Within r2SCAN+U, monoclinic Ni3O4 (nickel oxide) (space group C2/m) is found to have an electronic DOS at the Fermi energy of 0.033 per eV per atom. Within r2SCAN, monoclinic intermetallic CuAg2Zn4 (space group C2/m) is found to have a ρλ figure of merit along the worst transport axis of 13.9 ×10⁻¹⁶ Ω m². Ta5Mo4Mn (space group P4/mmm) was studied in r2SCAN (remark: metallic, and in good metals electrons carry most of the heat), where its electronic heat conductivity λe at 300 K by the Wiedemann–Franz–Lorenz law equals 130 W/m-K, its ratio of bulk modulus to shear modulus equals 2.71, its longitudinal wave speed cL equals 5.12 km/s, its S-wave velocity VS equals 2.55 km/s, its Debye velocity equals 2.86 km/s, its θ_Debye equals 336 K and its lower limit of lattice thermal conductivity equals 0.89 W/m-K. Within r2SCAN+rVV10, CsK2Sn2Cl7 (space group Imm2) is found to have an energy separation ΔE to the next valence band of 0.53 eV.